Computed values

Bi3GeS6 (space group #148); r2SCAN+rVV10; net magnetization 0.0 μB/atom
Ga2Si2O7 (space group P-1); r2SCAN; energy gain upon hole self-trapping 1.002 eV; depth of the hole polaron level 2.54 eV
Ag3Ge5P6 (space group I-43m); r2SCAN; ρ_calc 5.21 g/cm3; signed distance to the hull of all other phases (positive above) -12 meV atom⁻¹; energy of cohesion 3.50 eV per atom
Ag2SrSiS4 (space group #23); HSE06; theoretical band-gap energy 1.7 eV; vs experiment: Ag2SrSiS4 (tetragonal, I-42m): band gap 2.08 eV
Mn2CaF6 (space group #162); r2SCAN; ρ_calc 3.51 g/cm3; signed distance to the hull of all other phases (positive above) 40 meV atom⁻¹; energy of cohesion 4.84 eV per atom
GaAsTe2 (space group #166); r2SCAN+rVV10; net magnetization 0.0 μB/atom
face-centered cubic elemental terbium (110); r2SCAN; surface energy per unit area 1.1 J m⁻²
TaBi3O7 (space group #2); r2SCAN; ρ_calc 9.30 g/cm3; signed distance to the hull of all other phases (positive above) -3 meV atom⁻¹; energy of cohesion 5.07 eV per atom; vs experiment: TaBi3O7 (phase not stated): density 9.327 g/cm³ (from XRD lattice parameters)
Bi3Pt2Sb (space group #4); r2SCAN; average volume per atom 25 A^3/atom
Au8CuCs8I16Br7 (space group #1); HSE06; theoretical band-gap energy 0.6 eV
Zr7GeO16 (space group #1); HSE06; theoretical band-gap energy 5.3 eV
SnHfO4 (space group #13); HSE06; theoretical Eg^dir 5.25 eV; bandgap calculated with spin–orbit coupling (SOC) 5.20 eV
Al4Fe3Mn (space group #139); r2SCAN; ρ_calc 5.35 g/cm3; signed distance to the hull of all other phases (positive above) 61 meV atom⁻¹; energy of cohesion 4.15 eV per atom; density of states at the Fermi level 0.45 per eV per atom
Nb2La5O12 (space group #12); r2SCAN; shear elastic modulus 56 GPa; modulus of elasticity in tension 148 GPa
MgNb2O6 (magnesium metaniobate) (space group #14), (11-2) surface; r2SCAN (remark: perhaps lowered by a distortion); surface energy per unit area 1.0 J m⁻²
TaLi5O5 (space group #12); HSE06; theoretical Eg^dir 5.52 eV
GaCu2Te3 (space group #44); r2SCAN+rVV10; formation energy -0.2 eV per atom
L12-ordered AgCu3; revTPSS; net magnetization 0.0 μB/atom
InN (indium mononitride); HSE06; net magnetization 0.0 μB/atom
CsAsTeO6 (space group #149); HSE06; theoretical band-gap energy 4.9 eV
SnPb3Te4 (space group #221); r2SCAN+rVV10; formation energy -0.4 eV per atom
AlY4Se3 (space group #221); r2SCAN+rVV10; formation energy -1.7 eV per atom
tetradymite-type Sb2Te2Se (space group R-3m), (0001) surface; the study of adsorption in HSE06+D4 (starting from r2SCAN+rVV10's structures); energy of adsorption of CO from the D4-corrected HSE06 hybrid functional -0.11 eV
Ta7Zn16SbN24 (space group #6); r2SCANh; net magnetization 0.0 μB/atom